A surface Ga atom (bonded to 3 O, and to O of the adsorbate; 2.0 Å below the adsorbate-free surface's top heavy atom) beside intact adsorbed hexafluoroacetylacetone (enol) on clean amorphous InGaZnO4 surface (coverage 0.86 per nm²) was studied in PBEsol ΔSCF on r2SCAN+rVV10 geometries (remark: its lab check passed, but had no case like this; one small patch, and a learned potential made the glass; its calibration, in a metal, may not carry over; at best metastable, as a reacted form is lower; a bond of the surface opens), where its Ga 2p3/2 BE (vs. E_vac of the adsorbate-free surface, one-point calibration to experiment) equals 1123.42 eV.